Calculated properties

TmPtScO5 [Cm]
functional: DFT (r2SCAN)
enthalpy of formation: -2.73 eV per atom

1T-Li$_2$NiO$_2$
functional: r²SCAN+U
enthalpy of formation: -1.71 eV per atom

CaIr$_3$ [Pc]
functional: DFT (r2SCAN)
enthalpy of formation: -0.35 eV per atom

CaMnGe [Pnma]
functional: DFT (r2SCAN)
enthalpy of formation: -0.58 eV per atom

SrTiO [C2/m]
functional: DFT (r2SCAN)
enthalpy of formation: -1.93 eV per atom

Zn$_2$TiTe$_4$ [I$\bar{4}$]
functional: r²SCAN+rVV10
enthalpy of formation: -0.48 eV per atom

Ni$_2$Cr$_2$Se$_5$ [C2/c]
functional: r²SCAN+rVV10
enthalpy of formation: -0.58 eV per atom

Sr2Co2ScN3 [Cmc21]
functional: DFT (r2SCAN)
enthalpy of formation: -0.92 eV per atom